compound; symmetry; case; method; remark; result
NbV2RuO8; C2/m; -; GGA-PBE; -; "density of states within about 0.4 eV of the Fermi level 0.466 states/eV per atom; spin polarisation near the Fermi level 56.75 %; largest spin moment on one atom 0.790 μB"
Mn2NiGaN; P4/mmm; +5.4% shear strain between [001] and [100]; vdW-DF-cx; -; "density of states within about 0.2 eV of the Fermi level 0.565 states/eV per atom; spin polarisation near the Fermi level -4.17 %; largest spin moment on one atom 1.614 μB; energy relative to the unstrained cell 6.231 meV/atom; shear stress 3.618 GPa"
HgCdSSe; P3m1; -; GGA-PBE; -; volume 28.4 Å³ per atom
lead(II) titanate; Pm-3m; cell parameters taken from PbZrO3; HSEsol; -; calculated band gap 2.70 eV
Zr3TaS8; P2/m; -; PBE+D3(BJ); doubtful: the average over energy may be far from the value at the Fermi level itself, and can even change the other way; density of states within about 0.4 eV of the Fermi level 0.262 states/eV per atom
rorisite (CaFCl); -; +2.4% (100) biaxial strain; revPBE; -; mean electron mass 0.77 electron masses
NiCu; P-6m2; P = 7.5 GPa; r2SCAN meta-GGA; doubtful; net moment 0.14 μB per atom
Hg4S3Te; P3m1; -; GGA-PBEsol; -; "shear modulus (Hill average) 13.62 GPa; Young's modulus (Hill average) 37.64 GPa; elastic constant C11 72.13 GPa; elastic constant C12 45.80 GPa; elastic constant C13 38.64 GPa; elastic constant C33 85.51 GPa"